DFT results

Task: estimate the PET-MAD-S 1.6 (machine-learned potential) result for Ti3Ir3SiGe2 (P-62m).
Answer: Hill-averaged shear modulus G_H 83.14 GPa, Hill Young's modulus E_H 215.9 GPa, C11 311.1 GPa, C12 109.8 GPa, C13 127.0 GPa and C33 258.1 GPa

Q: What does r2SCAN+SOC give for a LaYIrGa(010) slab (Amm2) (4.2 Å slab)?
A: The work function Φ is 2.27 eV.

Task: estimate the r2SCAN result for a Mo6Ag(010) slab (Fmmm) (6.6 Å slab).
Answer: work function Φ 4.73 eV

Q: What does LDA give for LaPt2ZnSi (P4/nmm) (remark: doubtful: it includes the strain energy of another functional's geometry)?
A: The ΔH_f is -0.97 eV/atom.

Task: estimate the LDA result for an isolated sheet of Sc2S2BrI (remark: doubtful).
Answer: ionization energy 6.18 eV

Q: What does MS-PBEl give for a Se_i (q = 0) center in Pb3SnSSe3 (Amm2) (32-atom host supercell, chemical potentials taken from the elemental phases) (remark: doubtful: it includes the strain energy of another functional's geometry)?
A: The formation energy E_f is 1.45 eV.

Task: estimate the r2SCAN result for a La_V center in rutile vanadium(IV) oxide (substituted fraction x = 1/8).
Answer: cell parameter a 4.724 angstrom, c-axis lattice parameter 3.059 angstrom, avg. dopant–NN distance (6 neighbors) 2.341 angstrom and volume change per atom 16.07 %

Q: What does PBEsol+DMFT give for YMnC2 (P63/mmc)?
A: The largest persistent d-electron local moment in the paramagnet is 1.709 Bohr magnetons, the max. instantaneous d moment is 2.505 Bohr magnetons and the quasiparticle mass enhancement 1/Z is 4.005.

Q: What does PBEsol give for Sc2Rh3Ga (P-3m1) (remark: without LO-TO splitting)?
A: The highest phonon wavenumber at q = 0 (without LO–TO splitting) is 278 cm-1.

Task: estimate the PBEsol result for a neutral O vacancy (site 1 of 12) in CdGa5Al5O16 (Cm) (27-atom cell, from the pure elements).
Answer: formation energy E_f 3.91 eV

Task: estimate the r2SCAN result for the (11-20) surface of RuCo2Ni2Al5 (Cm) (4.1 Å film).
Answer: surface formation energy 2.19 J m⁻²

Task: estimate the r2SCAN result for SrAuAs (P-6m2).
Answer: theoretical energy gap 0.00 eV

Task: estimate the HSE06+D3(BJ) result for an isolated sheet of Ti3VTe8 (R-3m) (2-layer stack).
Answer: electronic density of states near the Fermi level (within about 0.2 eV) 0.180 states/eV per atom

Q: What does PBEsol give for Nb2RuTe4 (C2/m)?
A: The bulk elastic modulus is 102 GPa.

Q: What does PBEsol give for the (010) surface of Pt5Pd4 (Immm) (16.5 Å film)?
A: The surface formation energy is 2.29 J m⁻².

Q: What does r2SCAN give for an As_P (q = 0) center in La2Pd2PAsO2 (P4mm) (32-atom supercell)?
A: The electronic density of states near the Fermi level (within about 0.4 eV) is 0.381 states/eV per atom.